First-principles data

With r2SCAN meta-GGA, we obtain for SrCaHf2N4 (P4mm) (biaxially strained by -0.8% in the (001) plane) a computed band gap of 2.13 eV. With LMBJ, we obtain for CdAgRhH6 (F-43m) a computed band gap of 2.86 eV.